Computed values

Compound  Symmetry  Case  Functional  Result
Ba2RuPbS6  P4/mmm  at 3 GPa  PBEsol+DMFT  largest screened d-shell local moment in the paramagnetic phase 1.709 μ_B; max. d-shell μ_inst 2.163 μ_B
FePd4Ni4  C2/m  -  PBEsol+DMFT  largest screened d-shell local moment in the paramagnetic phase 2.892 μ_B; max. d-shell μ_inst 3.021 μ_B
MnC18N5H16O4  P-1  +3% uniaxial strain along [001]  PBEsol+DMFT  largest screened d-shell local moment in the paramagnetic phase 3.851 μ_B; max. d-shell μ_inst 3.945 μ_B
Cr2Al9  P21/c  -  PBEsol+DMFT  largest screened d-shell local moment in the paramagnetic phase 0.773 μ_B; max. d-shell μ_inst 2.135 μ_B; quasiparticle mass enhancement 1.617